| formula | symmetry | theory | remark | result |
|---|---|---|---|---|
| Ir<sub>3</sub>InB | Pm-3m | r2SCAN | - | states at the Fermi level per eV per atom of its element (Ir 5d) 0.71; states at the Fermi level per eV per atom of its element (In 5s) 0.00; states at the Fermi level per eV per atom of its element (In 5p) 0.014; states at the Fermi level per eV per atom of its element (B 2p) 0.016 |
| Pd3Cu | Pm-3m | r2SCAN | - | plasma frequency 6.67 eV; rms Fermi velocity 4.67 ×10⁵ m/s; resistivity times mean free path 6.32 ×10⁻¹⁶ Ω m² |
| AgAu<sub>6</sub>Bi | P4/mmm | r2SCAN | - | resistivity times mean free path along worst axis 14.5 ×10⁻¹⁶ Ω m² |
| BaNiSn<sub>3</sub> | Pmn2<sub>1</sub> | r2SCAN | - | interband ε2 (3 eV) 12; interband ε2 (5 eV) 6.2 |
| V<sub>5</sub>Cr<sub>4</sub>Au | P4/mmm | r2SCAN | metallic, and in good metals electrons carry most of the heat | bulk over shear modulus 2.41; longitudinal sound speed 5.07 km/s; transverse sound speed 2.62 km/s; mean sound speed 2.93 km/s; Debye temperature 367 K; minimum lattice thermal conductivity 1.0 W/(m K) |
| Ba<sub>3</sub>Cu<sub>2</sub>Zn<sub>2</sub>Sb<sub>4</sub> | P-3m1 | r2SCAN+rVV10 | - | field gradient Vzz (Cu) 8.96 ×10²¹ V/m²; field gradient's asymmetry (Cu) 0.00; quadrupole coupling size (Cu) 47.7 MHz; highest NQR line (Cu) 23.8 MHz; field gradient Vzz (Zn) 1.03 ×10²¹ V/m²; field gradient's asymmetry (Zn) 0.00 |
| W<sub>3</sub>MoTe<sub>2</sub>Se<sub>4</sub>S<sub>2</sub> | P3m1 | r2SCAN+rVV10 | - | electrons per atom (filled shells, Te 5p) 4.1; band centre from the valence band top (filled shells, Te 5p) -3.47 eV; electrons per atom (filled shells, Se 4p) 4.2; band centre from the valence band top (filled shells, Se 4p) -3.98 eV; electrons per atom (filled shells, S 3p) 4.3; band centre from the valence band top (filled shells, S 3p) -4.72 eV |
| PbTeS3 | Pnma | r2SCAN+rVV10 | - | volume 24.6 Å³ per atom |